Simulation summary

Q: What does r2SCAN+rVV10 give for tetragonal CdHgSe4Sn (#82)?
A: The shortest Sn–Se bond length is 2.55 angstrom, the shortest Cd–Se bond length is 2.66 angstrom and the shortest Hg–Se bond length is 2.68 angstrom.

Task: estimate the r2SCAN+rVV10 result for orthorhombic AlBi2Cs3 (#72).
Answer: shortest Al–Bi bond length 2.85 angstrom, shortest Cs–Bi bond length 3.76 angstrom and nearest-neighbour spacing d(Cs–Cs) 3.76 angstrom

Q: What does r2SCAN+rVV10 give for CrP2S6 (R3)?
A: The shortest P–S bond length is 2.03 angstrom and the shortest Cr–S bond length is 2.41 angstrom.

Task: estimate the r2SCAN result for hexagonal AuInPd3Sr (#187).
Answer: shortest Pd–Au bond length 2.72 angstrom, shortest Pd–In bond length 2.72 angstrom and shortest Sr–Au bond length 3.31 angstrom

Task: estimate the r2SCAN result for monoclinic IrSn3Y3 (#12).
Answer: shortest Ir–Sn bond length 2.65 angstrom, nearest-neighbour spacing d(Sn–Sn) 2.95 angstrom, shortest Y–Ir bond length 3.04 angstrom and shortest Y–Sn bond length 3.04 angstrom

Q: What does r2SCAN give for trigonal HgO6PdTe (#163)?
A: The shortest Te–O bond length is 1.94 angstrom, the shortest Pd–O bond length is 2.00 angstrom and the shortest Hg–O bond length is 2.36 angstrom.

Task: estimate the r2SCAN+U result for triclinic BiMnO5P (#2).
Answer: shortest P–O bond length 1.53 angstrom, shortest Bi–O bond length 2.10 angstrom and shortest Mn–O bond length 2.10 angstrom

Task: estimate the r2SCAN result for Y4CO3 (P2/c).
Answer: shortest Y–C bond length 2.37 angstrom and shortest Y–O bond length 2.40 angstrom

Q: What does r2SCAN give for monoclinic Cu4HfZr3 (#8)?
A: The nearest-neighbour spacing d(Cu–Cu) is 2.56 angstrom, the shortest Hf–Cu bond length is 2.65 angstrom and the shortest Zr–Cu bond length is 2.67 angstrom.

Task: estimate the r2SCAN result for rhombohedral S2Y3 (#167).
Answer: shortest Y–S bond length 2.71 angstrom

Task: estimate the r2SCAN result for orthorhombic IrNi3Sc4 (#47).
Answer: shortest Sc–Ni bond length 2.72 angstrom and shortest Sc–Ir bond length 2.74 angstrom

Q: What does r2SCAN give for tetragonal AlRu3Ta2 (#123)?
A: The shortest Ru–Al bond length is 2.66 angstrom and the shortest Ta–Ru bond length is 2.68 angstrom.